Calculated properties

Calculations on Ba4GaO8Sb [Cmmm, orthorhombic] with r2SCAN yield a centroid of the Ba-projected phonon DOS of 111 cm-1, a centroid of the Ga-projected phonon DOS of 200 cm-1, a centroid of the Sb-projected phonon DOS of 243 cm-1 and a centroid of the O-projected phonon DOS of 367 cm-1.
With r2SCAN, we obtain for antiperovskite AlCSc3 a centroid of the phonon DOS of 275 cm-1, a Θ_D from the first moment of the phonon DOS of 528 K, a largest phonon DOS gap of 75 cm-1, a zero-point vibrational energy (ZPVE) of 51.2 meV/atom and a constant-volume specific heat capacity at 298 K of 0.609 J/(g K).
With r2SCAN+rVV10, we obtain for AgAlMg2Te4 [I-42m, tetragonal] a centroid of the Ag-projected phonon DOS of 74 cm-1, a centroid of the Mg-projected phonon DOS of 230 cm-1, a centroid of the Al-projected phonon DOS of 282 cm-1 and a centroid of the Te-projected phonon DOS of 101 cm-1.
Calculations on B1 PbS with r2SCAN+rVV10 yield a centroid of the Pb-projected phonon DOS of 60 cm-1 and a centroid of the S-projected phonon DOS of 165 cm-1.
With r2SCAN+U, we obtain for BaF5Fe [P21/c, monoclinic] a centroid of the Ba-projected phonon DOS of 99 cm-1, a centroid of the Fe-projected phonon DOS of 282 cm-1 and a centroid of the F-projected phonon DOS of 272 cm-1.
With r2SCAN, we obtain for H6O6Sr2Zn [P21/c, monoclinic] a centroid of the Sr-projected phonon DOS of 132 cm-1, a centroid of the Zn-projected phonon DOS of 159 cm-1, a centroid of the O-projected phonon DOS of 349 cm-1 and a centroid of the H-projected phonon DOS of 1669 cm-1.
With r2SCAN, we obtain for Cl3Nd3O6U [P63/m, hexagonal] a centroid of the Nd-projected phonon DOS of 118 cm-1, a centroid of the U-projected phonon DOS of 159 cm-1, a centroid of the O-projected phonon DOS of 399 cm-1 and a centroid of the Cl-projected phonon DOS of 167 cm-1.
Calculations on Ca4N4Ti [P-1, triclinic] with r2SCAN yield a centroid of the Ca-projected phonon DOS of 218 cm-1, a centroid of the Ti-projected phonon DOS of 351 cm-1 and a centroid of the N-projected phonon DOS of 420 cm-1.